Zn on C's site in 4H-SiC in P63mc (4H polytype, hexagonal (h) C site, charge -1, 1 unpaired electron, no free-carrier scattering, averaged over directions) was studied in HSE06 (partly with r2SCAN force constants) + T-matrix and Boltzmann transport (remark: the same calculation in r2SCAN missed its lab check on dopants that give free carriers; the defect's scattering is probably a little low; leaves out scattering by the defect's spin or reorientation; rough, as its electronic state depends on the k-points), where its kL (300 K, defect conc. 1e17 cm⁻³) equals 464 W m⁻¹ K⁻¹, its phonon thermal conductivity at 300 K and a defect density of 1 × 10¹⁸ cm⁻³ equals 416 W m⁻¹ K⁻¹, its lattice thermal conductivity at 300 K for a defect concentration of 1 × 10¹⁹ cm⁻³ equals 264 W m⁻¹ K⁻¹ and its κ_latt(300 K) at a defect concentration of 1×10²⁰ cm⁻³ equals 100 W m⁻¹ K⁻¹.
Within r2SCAN + T-matrix and Boltzmann transport, the point defect Sb(Zn) in wurtzite zinc monoxide in No. 186 (defects of charge +1 at 1×10²⁰ cm⁻³, no scattering by free electrons or holes, mean over crystal directions) (remark: this method missed its lab check on dopants that give free carriers; the defect's scattering is probably a little low) is found to have a lattice thermal conductivity κL at 300 K for a boundary mean free path of 20 nm of 8.56 W m⁻¹ K⁻¹, a lattice thermal conductivity κL at 300 K for a boundary mean free path of 100 nm of 13.6 W m⁻¹ K⁻¹ and a lattice thermal conductivity κL at 300 K for a boundary mean free path of 1000 nm of 17.8 W m⁻¹ K⁻¹.